SiH3* adlayer on Sc–Si-terminated ScSi(010) (axis lengths c < a < b), A = 1.16 nm²; optB88-vdW//rev-vdW-DF2 (remark: not checked against measurements); mean formation energy per adsorbate (6.0 per nm², against SiH4(g) and H2(g)) -0.72 eV; mean formation energy per adsorbate (6.9 per nm², against SiH4(g) and H2(g)) -0.56 eV; mean formation energy per adsorbate (7.7 per nm², against SiH4(g) and H2(g)) -0.47 eV
an adlayer of N(CH3)2 on Ni-terminated δ-Ni2Si(100) (axes b < a < c), 1.05 nm² cell; rev-vdW-DF2 (remark: not checked against measurements); mean formation energy per adsorbate (1.0 per nm², against CH4(g), NH3(g) and H2(g)) 0.96 eV; mean formation energy per adsorbate (1.9 per nm², against CH4(g), NH3(g) and H2(g)) 0.99 eV; mean formation energy per adsorbate (2.9 per nm², against CH4(g), NH3(g) and H2(g)) 1.11 eV; mean formation energy per adsorbate (3.8 per nm², against CH4(g), NH3(g) and H2(g)) 1.20 eV; mean formation energy per adsorbate (4.8 per nm², against CH4(g), NH3(g) and H2(g)) 1.40 eV; mean formation energy per adsorbate (5.7 per nm², against CH4(g), NH3(g) and H2(g)) 1.65 eV
adsorbed NH on the (10-15) surface of ruthenium, A = 1.35 nm²; r2SCAN+rVV10//rev-vdW-DF2; mean formation energy per adsorbate (0.7 per nm², against NH3(g) and H2(g)) -0.70 eV; mean formation energy per adsorbate (3.0 per nm², against NH3(g) and H2(g)) -0.68 eV; mean formation energy per adsorbate (5.9 per nm², against NH3(g) and H2(g)) -0.54 eV; mean formation energy per adsorbate (8.9 per nm², against NH3(g) and H2(g)) -0.35 eV; mean formation energy per adsorbate (11.8 per nm², against NH3(g) and H2(g)) -0.14 eV; mean formation energy per adsorbate (14.8 per nm², against NH3(g) and H2(g)) 0.09 eV
adlayer of acac on Ru/Si-terminated CsCl-type RuSi(110), 0.97 nm² cell, acac: acetylacetonate; rev-vdW-DF2 (remark: not checked against measurements); mean formation energy per adsorbate (1.0 per nm², against CH4(g), H2O(g) and H2(g)) 4.53 eV; mean formation energy per adsorbate (2.1 per nm², against CH4(g), H2O(g) and H2(g)) 4.40 eV; mean formation energy per adsorbate (3.1 per nm², against CH4(g), H2O(g) and H2(g)) 4.73 eV; mean formation energy per adsorbate (4.1 per nm², against CH4(g), H2O(g) and H2(g)) 4.95 eV; mean formation energy per adsorbate (5.1 per nm², against CH4(g), H2O(g) and H2(g)) 5.38 eV
(110) facet of RhAl, Al/Rh-terminated, with adsorbed CHC, A = 1.01 nm²; optB88-vdW//rev-vdW-DF2 (remark: not checked against measurements; the surface itself rearranges; lies above a mixture of thinner and denser layers in rev-vdW-DF2); mean formation energy per adsorbate (9.9 per nm², against CH4(g) and H2(g)) 4.09 eV
Ir adatoms on the Si-terminated (011) surface of IrSi (axes b < a < c), A = 1.57 nm²; r2SCAN+rVV10//rev-vdW-DF2 (remark: not checked against measurements; the surface itself rearranges; lies above a mixture of thinner and denser layers in rev-vdW-DF2; may be far too high, as forms that rebuild the surface were set aside); mean formation energy per adsorbate (10.2 per nm², against Ir(s)) 0.83 eV; mean formation energy per adsorbate (12.7 per nm², against Ir(s)) 0.74 eV
Co overlayer of adatoms on Si-terminated CoSi2(111), A = 1.12 nm²; optB88-vdW//rev-vdW-DF2 (remark: not checked against measurements; the surface itself rearranges); mean formation energy per adsorbate (23.3 per nm², against Co(s)) 0.28 eV
adsorbed layer of fluorine atoms on the Si termination of hexagonal-phase MoSi2(10-11), A = 1.07 nm²; optB88-vdW//rev-vdW-DF2 (remark: not checked against measurements; the surface itself rearranges; at best metastable in rev-vdW-DF2; may be far too high, as forms that rebuild the surface were set aside); mean formation energy per adsorbate (15.0 per nm², against F2(g)) -4.01 eV; mean formation energy per adsorbate (16.9 per nm², against F2(g)) -3.96 eV; mean formation energy per adsorbate (19.7 per nm², against F2(g)) -3.87 eV
an adlayer of (CH3)3CN on Al-terminated Al3Ta(110), 1.86 nm² cell; r2SCAN+rVV10//rev-vdW-DF2 (remark: not checked against measurements); mean formation energy per adsorbate (4.3 per nm², against CH4(g), NH3(g) and H2(g)) 2.60 eV
CHC(ads) on θ-phase CuAl2(001), Al termination, A = 1.46 nm²; r2SCAN+rVV10//rev-vdW-DF2 (remark: not checked against measurements; the surface itself rearranges; the thin slab's top layer has slid); mean formation energy per adsorbate (5.5 per nm², against CH4(g) and H2(g)) 3.53 eV
an adlayer of Al(CH3) on Mo(321), 1.11 nm² cell; RPBE//rev-vdW-DF2 (remark: not checked against measurements; a forced packing, past saturation); mean formation energy per adsorbate (13.5 per nm², against Al(s), CH4(g) and H2(g)) 0.59 eV
C-covered C54-TiSi2(111) surface with Si termination (atomic C adlayer), A = 1.36 nm²; r2SCAN+rVV10//rev-vdW-DF2 (remark: not checked against measurements; the surface itself rearranges); mean formation energy per adsorbate (5.1 per nm², against CH4(g) and H2(g)) 1.84 eV; mean formation energy per adsorbate (6.6 per nm², against CH4(g) and H2(g)) 1.95 eV; mean formation energy per adsorbate (10.3 per nm², against CH4(g) and H2(g)) 2.15 eV; mean formation energy per adsorbate (11.7 per nm², against CH4(g) and H2(g)) 2.25 eV